Computed values

Within ωB97M-V//ωB97X-D3(BJ), the removal of one chlorine atom from an isolated WCl$_2$Br$_2$ molecule to leave WClBr$_2$ (remark: not checked against measurements) is found to have a BDE at 0 K of 3.83 eV.